Q: What does LDA on r²SCAN+rVV10 geometries give for an unsupported 4-cation-layer Hf0.5Zr0.5O2 (110) slab cleaved from the centrosymmetric orthorhombic Pbcn phase (indexed with a = 5.0 Å, b = 5.7 Å, c = 5.2 Å, alternating Hf/Zr layers, coverage of 3 H2O per 39 Å² surface cell on each side) (remark: not checked against measurements; it may have no barrier to the lower form; only metastable)?
A: The excess energy over the bulk monoclinic (P21/c) polymorph and free H2O molecules at 0 K is 7.8 meV per cation.

Task: estimate the LDA on r²SCAN+rVV10 geometries result for a free-standing (010) film of 6 cation layers cut from polar orthorhombic (Pmn21) HfO2 (indexed on a 3.4 × 5.1 × 3.8 Å cell, with 2 H2O taken up on each face per 26 Å² cell) (remark: not checked against measurements).
Answer: excess energy over the bulk monoclinic (P21/c) polymorph and free H2O molecules at 0 K -2.4 meV per cation and parent-crystal ΔE vs. bulk monoclinic (P21/c) 101.0 meV per cation